Calculated properties

crystal	space group	case	method	remark	result
HfGa	No. 57	r2SCAN-optimized geometry, lattice parameters a > b > c	r2SCAN + Boltzmann transport with a constant relaxation time	this method missed its lab check on Hall coefficients for a constant mean free path; so anisotropic that a polycrystal's value can lie far from the mean	295 K ordinary Hall coeff. (low field, B along a, − for electrons, + for holes) -5.98 ×10⁻¹⁰ m³/C; ordinary Hall coefficient R0 at 295 K in a weak field parallel to b (negative for electron-like carriers) 2.75 ×10⁻¹⁰ m³/C; weak-field ordinary Hall constant at 295 K for a c-axis field (positive if hole-like) -3.98 ×10⁻¹⁰ m³/C; ordinary RH at 295 K (low-field limit, directional average, negative if electron-like) -2.40 ×10⁻¹⁰ m³/C
cubic Laves phase CuBe2	-	at the r2SCAN equilibrium geometry	r2SCAN + Boltzmann transport with a constant relaxation time	this method missed its lab check on Hall coefficients for a constant mean free path; the mean Hall coefficient's sign depends on the scattering that is assumed	low-field ordinary Hall constant at 295 K (positive if hole-like) -0.214 ×10⁻¹⁰ m³/C
SrZn2	No. 74	at the r2SCAN equilibrium geometry, lattice constants ordered a < c < b	LAK + Boltzmann transport with a constant mean free path	the same calculation in r2SCAN missed its lab check; a component's sign depends on the scattering that is assumed	295 K ordinary Hall coeff. (low field, B along a, − for electrons, + for holes) -2.66 ×10⁻¹⁰ m³/C; ordinary Hall coefficient R0 at 295 K in a weak field parallel to b (negative for electron-like carriers) -0.753 ×10⁻¹⁰ m³/C; weak-field ordinary Hall constant at 295 K for a c-axis field (positive if hole-like) 3.26 ×10⁻¹⁰ m³/C; ordinary RH at 295 K (low-field limit, directional average, negative if electron-like) -0.052 ×10⁻¹⁰ m³/C
Ag3BO3	No. 155	at the r2SCAN equilibrium geometry	r2SCAN + Boltzmann transport with a constant mean free path	this method missed its lab check; the lattice has imaginary phonons at 295 K in one or more functionals; a component's sign depends on the scattering that is assumed; the bands' parts of the mean Hall coefficient nearly cancel, so unequal scattering could change even its sign	295 K ordinary Hall coeff. (low field, B along a, − for electrons, + for holes) 15.8 ×10⁻¹⁰ m³/C; weak-field ordinary Hall constant at 295 K for a c-axis field (positive if hole-like) -75.2 ×10⁻¹⁰ m³/C; ordinary RH at 295 K (low-field limit, directional average, negative if electron-like) -14.6 ×10⁻¹⁰ m³/C
1212-type TlSr2CaCu2O7	-	at the r2SCAN equilibrium geometry	PBEsol + Boltzmann transport with a constant relaxation time	the same calculation in r2SCAN missed its lab check on Hall coefficients for a constant mean free path; a component's sign depends on the scattering that is assumed; so anisotropic that a polycrystal's value can lie far from the mean	295 K ordinary Hall coeff. (low field, B along a, − for electrons, + for holes) -17.1 ×10⁻¹⁰ m³/C; weak-field ordinary Hall constant at 295 K for a c-axis field (positive if hole-like) 2.93 ×10⁻¹⁰ m³/C; ordinary RH at 295 K (low-field limit, directional average, negative if electron-like) -10.4 ×10⁻¹⁰ m³/C
Rb2Zn5Sb4	Cmcm	r2SCAN structure, axes b < a < c	LAK + Boltzmann transport with a constant mean free path	the same calculation in r2SCAN missed its lab check; without dispersion, so weakly bound layers or chains may lie too far apart; its Fermi surface is small, so slight doping could change this greatly; it has a gap, or nearly one, in some functional, so may be no metal; a component's sign depends on the scattering that is assumed; so anisotropic that a polycrystal's value can lie far from the mean	295 K ordinary Hall coeff. (low field, B along a, − for electrons, + for holes) -2550 ×10⁻¹⁰ m³/C; ordinary Hall coefficient R0 at 295 K in a weak field parallel to b (negative for electron-like carriers) -1650 ×10⁻¹⁰ m³/C; weak-field ordinary Hall constant at 295 K for a c-axis field (positive if hole-like) -123 ×10⁻¹⁰ m³/C; ordinary RH at 295 K (low-field limit, directional average, negative if electron-like) -1440 ×10⁻¹⁰ m³/C
CaCu2P2	No. 139	at the r2SCAN equilibrium geometry	PBEsol + Boltzmann transport with a constant mean free path	the same calculation in r2SCAN missed its lab check; the mean Hall coefficient's sign depends on the scattering that is assumed	295 K ordinary Hall coeff. (low field, B along a, − for electrons, + for holes) -3.57 ×10⁻¹⁰ m³/C; weak-field ordinary Hall constant at 295 K for a c-axis field (positive if hole-like) -5.85 ×10⁻¹⁰ m³/C; ordinary RH at 295 K (low-field limit, directional average, negative if electron-like) -4.33 ×10⁻¹⁰ m³/C
TaCoB2	No. 62	r2SCAN-optimized geometry with lattice parameters b < a < c	PBEsol + Boltzmann transport with a constant mean free path	the same calculation in r2SCAN missed its lab check; a component's sign depends on the scattering that is assumed	295 K ordinary Hall coeff. (low field, B along a, − for electrons, + for holes) 7.34 ×10⁻¹⁰ m³/C; ordinary Hall coefficient R0 at 295 K in a weak field parallel to b (negative for electron-like carriers) 1.52 ×10⁻¹⁰ m³/C; weak-field ordinary Hall constant at 295 K for a c-axis field (positive if hole-like) 0.209 ×10⁻¹⁰ m³/C; ordinary RH at 295 K (low-field limit, directional average, negative if electron-like) 3.03 ×10⁻¹⁰ m³/C
NbIr3	No. 221	at the r2SCAN equilibrium geometry	r2SCAN + Boltzmann transport with a constant relaxation time	this method missed its lab check on Hall coefficients for a constant mean free path	low-field ordinary Hall constant at 295 K (positive if hole-like) 3.28 ×10⁻¹⁰ m³/C
monoclinic NbTe2	-	r²SCAN geometry, b < c < a setting	r2SCAN + Boltzmann transport with a constant relaxation time	this method missed its lab check on Hall coefficients for a constant mean free path; without dispersion, so weakly bound layers or chains may lie too far apart; so anisotropic that a polycrystal's value can lie far from the mean	ordinary RH at 295 K (low-field limit, directional average, negative if electron-like) 4.16 ×10⁻¹⁰ m³/C
buckhornite (Pb2BiAuTe2S3)	-	at the r2SCAN equilibrium geometry, lattice constants ordered a < c < b	r2SCAN + Boltzmann transport with a constant relaxation time	this method missed its lab check on Hall coefficients for a constant mean free path; without dispersion, so weakly bound layers or chains may lie too far apart; so anisotropic that a polycrystal's value can lie far from the mean; numerically unsure, as it hardly conducts in one direction	295 K ordinary Hall coeff. (low field, B along a, − for electrons, + for holes) 1.75 ×10⁻¹⁰ m³/C; ordinary Hall coefficient R0 at 295 K in a weak field parallel to b (negative for electron-like carriers) 3.73 ×10⁻¹⁰ m³/C; weak-field ordinary Hall constant at 295 K for a c-axis field (positive if hole-like) -34.7 ×10⁻¹⁰ m³/C; ordinary RH at 295 K (low-field limit, directional average, negative if electron-like) -9.72 ×10⁻¹⁰ m³/C
ZrCuGeAs	No. 129	at the r2SCAN equilibrium geometry	PBEsol + Boltzmann transport with a constant relaxation time	the same calculation in r2SCAN missed its lab check on Hall coefficients for a constant mean free path; a component's sign depends on the scattering that is assumed; so anisotropic that a polycrystal's value can lie far from the mean	295 K ordinary Hall coeff. (low field, B along a, − for electrons, + for holes) -12.6 ×10⁻¹⁰ m³/C; weak-field ordinary Hall constant at 295 K for a c-axis field (positive if hole-like) 2.03 ×10⁻¹⁰ m³/C; ordinary RH at 295 K (low-field limit, directional average, negative if electron-like) -7.70 ×10⁻¹⁰ m³/C
Sr2Pt2In	No. 15	r²SCAN geometry, b < c < a setting	PBEsol + Boltzmann transport with a constant mean free path	the same calculation in r2SCAN missed its lab check; a component's sign depends on the scattering that is assumed	ordinary RH at 295 K (low-field limit, directional average, negative if electron-like) -2.40 ×10⁻¹⁰ m³/C
ScNi4Sn	No. 216	at the r2SCAN equilibrium geometry	r2SCAN + Boltzmann transport with a constant mean free path	this method missed its lab check; the bands' parts of the mean Hall coefficient nearly cancel, so unequal scattering could change even its sign	low-field ordinary Hall constant at 295 K (positive if hole-like) 0.571 ×10⁻¹⁰ m³/C
LuRu	No. 221	at the r2SCAN equilibrium geometry	HSE06 + Boltzmann transport with a constant mean free path	the same calculation in r2SCAN missed its lab check	low-field ordinary Hall constant at 295 K (positive if hole-like) 0.758 ×10⁻¹⁰ m³/C
LaPdCd	No. 189	at the r2SCAN equilibrium geometry	PBEsol + Boltzmann transport with a constant mean free path	the same calculation in r2SCAN missed its lab check	295 K ordinary Hall coeff. (low field, B along a, − for electrons, + for holes) -1.40 ×10⁻¹⁰ m³/C; weak-field ordinary Hall constant at 295 K for a c-axis field (positive if hole-like) -1.88 ×10⁻¹⁰ m³/C; ordinary RH at 295 K (low-field limit, directional average, negative if electron-like) -1.56 ×10⁻¹⁰ m³/C